DFT results

compound	space group	case	theory	remark	result
LuMoN₂	R3̄m	-	SCAN+rVV10	-	density of electronic states g(E) within roughly 0.2 eV on either side of the Fermi level 0.369 states/eV per atom; average Fermi velocity 4.751 10⁵ m/s
CrCo₃S₄	P4̄3m	biaxially strained by +1% in the (001) plane	v2-sregTM	doubtful: the average over energy may be far from the value at the Fermi level itself, and can even change the other way	density of electronic states g(E) within roughly 0.2 eV on either side of the Fermi level 0.895 states/eV per atom
TaCo₂Al₅	I4/mmm	-	LDA	-	density of electronic states g(E) within roughly 0.2 eV on either side of the Fermi level 0.205 states/eV per atom
ScTiPd6	P4/mmm	-1% biaxial strain in the (001) plane	OFR2	doubtful	density of electronic states g(E) within roughly 0.2 eV on either side of the Fermi level 0.497 states/eV per atom
Mn₂Al	I4/mmm	biaxially strained by -1% in the (110) plane	optPBE-vdW	-	density of electronic states g(E) within roughly 0.2 eV on either side of the Fermi level 0.950 states/eV per atom; average Fermi velocity 2.124 10⁵ m/s; strain energy E_s 3.085 meV atom⁻¹; ⟨σ_∥⟩ (tension positive) -4.280 GPa
Ir₄HgAl₃	P4/mmm	keeping the Ir₄HgGa₃ lattice	PBEsol	-	density of electronic states g(E) within roughly 0.2 eV on either side of the Fermi level 0.387 states/eV per atom
HfPdBi	P-62m	-	HSE06	-	density of electronic states g(E) within roughly 0.2 eV on either side of the Fermi level 0.643 states/eV per atom
MnPt₇	I4/mmm	keeping the TiPt₇ lattice	r2SCAN	-	density of electronic states g(E) within roughly 0.2 eV on either side of the Fermi level 0.941 states/eV per atom; spin polarization near the Fermi level 18.89 %; highest spin moment of any atom 4.066 μB
TiMn₂P₂	I4/mmm	-	optPBE-vdW	-	density of electronic states g(E) within roughly 0.2 eV on either side of the Fermi level 0.937 states/eV per atom
TiAgAl₃	P3m1	pressure: 20 GPa	OFR2	-	density of electronic states g(E) within roughly 0.2 eV on either side of the Fermi level 0.544 states/eV per atom
B19 MoRh	Pmma	-1% biaxial strain in the (100) plane	vdW-DF3-opt2	-	density of electronic states g(E) within roughly 0.2 eV on either side of the Fermi level 0.775 states/eV per atom; average Fermi velocity 5.244 10⁵ m/s
VMo3	Fm-3m	at 2.5 GPa	HISS	-	density of electronic states g(E) within roughly 0.2 eV on either side of the Fermi level 0.361 states/eV per atom; average Fermi velocity 8.549 10⁵ m/s
Hf₂InN	P6₃/mmc	-	LDA (VWN)	-	density of electronic states g(E) within roughly 0.2 eV on either side of the Fermi level 0.360 states/eV per atom
Sr₂PtZn₃Ga₄	P4̄m2	-	r²SCAN+SOC	-	density of electronic states g(E) within roughly 0.2 eV on either side of the Fermi level 0.405 states/eV per atom
CoPd2Zn	P4mm	-	r²SCAN+SOC	-	density of electronic states g(E) within roughly 0.2 eV on either side of the Fermi level 0.516 states/eV per atom; highest spin moment of any atom 1.847 μB; maximum magnitude of the site-projected orbital moment 0.082 μB
Be₂SnPbBi₄	I4̄	keeping the Be₂SnPbSb₄ lattice	PBEsol	-	density of electronic states g(E) within roughly 0.2 eV on either side of the Fermi level 0.138 states/eV per atom
TiNi₅	Cmmm	biaxially strained by -1.5% in the (001) plane	r2SCAN	-	density of electronic states g(E) within roughly 0.2 eV on either side of the Fermi level 0.976 states/eV per atom; strain energy E_s 4.053 meV atom⁻¹; ⟨σ_∥⟩ (tension positive) -4.116 GPa
TiTaCo₃Ir	R3m	-	PBEsol	-	density of electronic states g(E) within roughly 0.2 eV on either side of the Fermi level 1.483 states/eV per atom; spin polarization near the Fermi level -1.10 %; highest spin moment of any atom 0.281 μB
VPd₆In	P4/mmm	pressure: 10 GPa	rVV10	-	density of electronic states g(E) within roughly 0.2 eV on either side of the Fermi level 0.558 states/eV per atom; spin polarization near the Fermi level 40.70 %; highest spin moment of any atom 0.446 μB
Zr₃AlN	Cmcm	-	HSEsol	-	density of electronic states g(E) within roughly 0.2 eV on either side of the Fermi level 0.382 states/eV per atom
FeCr₂Te₄	C2/m	-	PBEsol	-	density of electronic states g(E) within roughly 0.2 eV on either side of the Fermi level 0.581 states/eV per atom; spin polarization near the Fermi level 55.28 %; highest spin moment of any atom 2.880 μB
SnPtS₃Te	P3m1	-	HSE06	-	density of electronic states g(E) within roughly 0.2 eV on either side of the Fermi level 0.159 states/eV per atom
Ti5Te4	I4/m	+0.8% biaxial strain in the (100) plane	r2SCAN	-	density of electronic states g(E) within roughly 0.2 eV on either side of the Fermi level 0.733 states/eV per atom; strain energy E_s 0.463 meV atom⁻¹; ⟨σ_∥⟩ (tension positive) 0.626 GPa
RuSb	Pnma	+0.8% biaxial strain in the (010) plane	vdW-DF2	-	density of electronic states g(E) within roughly 0.2 eV on either side of the Fermi level 0.983 states/eV per atom; strain energy E_s 0.992 meV atom⁻¹; ⟨σ_∥⟩ (tension positive) 1.168 GPa